HSE06 gives Al4CdP4S (space group R3m, no. 160) a theoretical band gap of 2.48 eV.

r²SCAN-L gives cubic O3SrW a theoretical band gap of 0.00 eV.

MS-PBEl predicts that Pd3Si5Ta (space group Imm2, no. 44) has a theoretical band gap of 0.00 eV.

BEEF-vdW predicts that Ta4Ti5V (space group P4/mmm, no. 123) (at the lattice parameters of Ta4VMn5) has a theoretical band gap of 0.00 eV.